Simulation summary

r2SCAN meta-GGA gives TaMnGa4Al2 [P-4m2, No. 115] a mass density of 7.78 g/cm³, an energy above the lowest-energy combination of other phases of 64 meV/atom, an E_coh of 3.90 eV per atom and a density of states at the Fermi level of 0.23 per eV per atom.
HSE06 hybrid DFT predicts that ordered K0.5Li1.5Si2O5 [C2/m, No. 12] has a theoretical minimum direct energy gap of 6.29 eV.
r2SCAN meta-GGA gives MgAlIO6 [P42nm] a net spin moment of 0.00 Bohr magnetons per atom.
r2SCAN meta-GGA gives La4CoNi16Ru3 [P-6, No. 174] a theoretical bandgap of 0.00 eV.
r2SCAN+rVV10 gives KTi12Sn2Bi4Sb8 [P6/mmm] an average volume per atom of 24.1 Å^3/atom.
HSE06 hybrid DFT predicts that Cs2AgAlF6 [Fm-3m] has a theoretical bandgap of 5.72 eV.
r2SCAN meta-GGA gives Zr12Ni13Si11 [Pm, No. 6] a ΔHf of -0.88 eV per atom.
r2SCAN+rVV10 predicts that Ta14S29 [P1, No. 1] has an exfoliation energy (E_exf) of 18.6 meV Å⁻².
HSEsol gives Cs24Sn7Sb2Te23 [P1, No. 1] (no spin) an average volume per atom of 45.8 Å^3/atom.
r2SCAN meta-GGA predicts that In4Sn3Ta3S20 [Pm, No. 6] (remark: the magnetic order is undecided) has a maximum atomic magnetic moment μ_max of 0.14 μB, a μ_0M_s of 0.01 T, a Fermi-level spin polarization magnitude of 44 % and a magnetic energy difference ΔE = E_other − EFM (lowest-energy other order) of 2 meV per magnetic atom.
r2SCAN meta-GGA predicts that Yb2ScTaO6 [P21/c, No. 14] has a theoretical bandgap of 0.41 eV.
r2SCAN meta-GGA predicts that Ta3Ga2N(211) [P4132, No. 213] has a surface energy per unit area of 2.11 J/m2.
r2SCAN meta-GGA gives Sr2TaO4(001) [I4/mmm, No. 139] a work function Φ of 2.60 eV.
HSE06 hybrid DFT gives Ce3ThO8 [Pm-3m, No. 221] a theoretical minimum direct energy gap of 3.38 eV.
r2SCAN meta-GGA gives Nd3Si6N11 [P4bm, No. 100] an average volume per atom of 12.3 Å^3/atom.
r2SCAN meta-GGA gives Ti2ZnN(130) [Cmcm, No. 63] a surface energy per unit area of 2.04 J/m2.
r2SCAN+rVV10 predicts that TlRhS2 [R-3m, No. 166] has a shear modulus of 30 GPa and a Young's modulus E of 79 GPa.
r2SCAN+rVV10 predicts that NaSr3GaAs2Te2 [P21/c, No. 14] has a net spin moment of 0.00 Bohr magnetons per atom.
HSE06 with spin-orbit coupling gives Ca3MgTe4 [I4/mmm] a ΔEg (smallest vertical gap minus band gap, HSE06 with SOC) of 0.14 eV and a decrease in the HSE06 bandgap on including SOC of 0.30 eV.
r2SCAN meta-GGA predicts that a H_i center in Ni3Ga3Si4 [Im-3m, No. 229] (remark: in a cell of 20 atoms) has a H binding energy (one added atom) of -1.14 eV and a change in cell volume induced by one extra hydrogen atom of 7.1 Å³.
r2SCAN meta-GGA gives FeIrAl2 [Fm-3m, No. 225] a maximum atomic magnetic moment μ_max of 1.34 μB, a μ_0M_s of 0.03 T, a Fermi-level spin polarization magnitude of 37 % and a magnetic energy difference ΔE = E_other − EFM (lowest-energy other order) of -55 meV per magnetic atom.
r2SCAN+rVV10 gives Li2HfCl6 [P-31m, No. 162] a net spin moment of 0.00 Bohr magnetons per atom.
r2SCAN+rVV10 predicts that Pd2SbTe6 [R-3, No. 148] has a shear modulus of 26 GPa and a Young's modulus E of 68 GPa.
HSE06 hybrid DFT gives ordered Zn2Be3Ge1.5Si3.5N10 [Pm, No. 6] a theoretical minimum direct energy gap of 4.70 eV, a mass density of 4.50 g/cm³ and an energy above the lowest-energy combination of other phases of 50 meV/atom.